Simulation summary

At the r²SCAN level, ScZrNiIr (F-43m, #216) shows a shear modulus of 48.5 GPa, a Young's modulus of 132 GPa, a Poisson ratio of 0.36, a density of 9.61 g/cm³, a hydrostatic bulk modulus of 158 GPa and a universal anisotropy index of 0.61.
According to r²SCAN, 24R-SiC has a shear modulus of 203 GPa, a Young's modulus of 469 GPa, a Poisson ratio of 0.16, a density of 3.22 g/cm³, a hydrostatic bulk modulus of 228 GPa and a universal anisotropy index of 0.13. Measurements on SiC (P63mc) find a density of 3.217 g/cm³ (green abrasive grain, 99.5% SiC). Measurements on SiC (phase not stated) find a shear modulus of 169 GPa (296 K, listed among synthetic fibers), a Poisson's ratio of 0.14 (ceramic grade SiC-3) and a bulk modulus of 224 GPa. Measurements on SiC (α (6H), P63mc) find a Young's modulus of 450 GPa.
According to r²SCAN, Y4CuGe8 (Pmm2, #25) has a shear modulus of 53.0 GPa, a Young's modulus of 131 GPa, a Poisson ratio of 0.24, a density of 6.24 g/cm³, a hydrostatic bulk modulus of 82.4 GPa and a universal anisotropy index of 0.28.
At the r²SCAN level, Zr5Ni4P4 (I4/m, #87) shows a shear modulus of 98.6 GPa, a Young's modulus of 249 GPa, a Poisson ratio of 0.26, a density of 7.03 g/cm³, a hydrostatic bulk modulus of 176 GPa and a universal anisotropy index of 0.07.